Task: estimate the r²SCAN result for SnSi3 [P3m1] (on the lattice of GeSi3).
Answer: average nearest-neighbor distance 2.325 Å and average nearest-neighbor distance at the 4-coordinate Sn site 2.454 Å

Task: estimate the r²SCAN result for Al2InP3 [#31] (constrained to the InAl2As3 lattice).
Answer: average nearest-neighbor distance 2.472 Å and average nearest-neighbor distance at the 4-coordinate P site 2.520 Å